Computed values

| compound | space group | method | remark | result |
|---|---|---|---|---|
| Pb$_3$SeOI$_2$ | Cm, No. 8 | SevenNet-0 (machine-learned potential) | - | ΔH$_f$ -0.7 eV/atom |
| Pd-Hg compound Pd$_3$Hg$_4$ | Immm, No. 71 | MACE-MPA-0 (machine-learned potential) | - | volume per atom 19 Å^3/atom |
| ZnNbVO6 | Cm | M06-SX | - | calculated band gap 4.6 eV |
| C2H18CdN2O12S2 | P-1 | rVV10 | - | conduction-band effective mass 0.81 m_0 |
| Cu2ZrTe3 | Imm2 | DFT-PBEsol | doubtful: the gap is so narrow that the bands may be inverted | conduction-band effective mass 0.65 m_0 |
| lanthanum scandium iron oxide La$_2$ScFeO$_6$ | P-6m2, No. 187 | SOGGA | - | ΔH$_f$ -2.6 eV/atom |
| NbPtSe$_3$Te | Cm, No. 8 | rev-vdW-DF2 | - | calculated band gap 0.0 eV |
| Zr-Zn-Bi compound Zr$_6$ZnBi$_2$ | P-62m, No. 189 | DFT-r2SCAN | - | a 7.785 Å; unit cell dimension c 3.899 Å; D$_{calc}$ 8.361 g/cm^3; mean nearest-neighbor separation 2.898 Å |